First-principles data

Within DD-PBE0 on HSE06 geometries, interstitial Co in 4H-SiC in P63mc (4H polytype, charge 0, spin 1/2, about Cs symmetry, nucleus: C with 4 Si at 1.88 to 1.89 Å, 4.76 Å from the atom with the most spin, mean of 2 alike) (remark: this charge is never the stable one) is found to have an isotropic HFCC for ¹³C of 4.85 MHz, an anisotropic ¹³C HFC A_aniso (A∥ = A_iso + 2A_aniso) of 1.16 MHz and a Voronoi atomic spin population ρ of 0.009 electrons.